DFT results

Task: estimate the DFT-r2SCAN result for Ti4MnPd3 (P4/mmm).
Answer: V/N 14.8 A^3/atom

Task: estimate the DFT-r2SCAN result for Pb6S2SeTe3 (C2/m).
Answer: E_form -0.57 eV atom⁻¹